Computed values

With rev-vdW-DF2, we obtain for SiClCH₂CHCH₂* → CH₂CHCH₂* + SiCl* on Ni-terminated δ-Ni₂Si(100) (b < a < c) (remark: the surface itself rearranges) a C–Si distance in the transition state, breaking bond of 2.45 Å, a magnitude of the imaginary vibrational wavenumber at the saddle point, slab kept rigid of 144 cm⁻¹, a net atomic Bader charges summed over the adsorbate in the transition state of 0.01 e and a zero-point energy correction to the forward activation energy of -0.04 eV.
With rev-vdW-DF2, we obtain for the reaction SiF2CH3* → CH3* + SiF2* on Si-terminated Mo3Si(110) a C–Si distance in the transition state, breaking bond of 2.17 Å, a magnitude of the imaginary vibrational wavenumber at the saddle point, slab kept rigid of 173 cm⁻¹, a net atomic Bader charges summed over the adsorbate in the transition state of -0.43 e and a zero-point energy correction to the forward activation energy of -0.03 eV.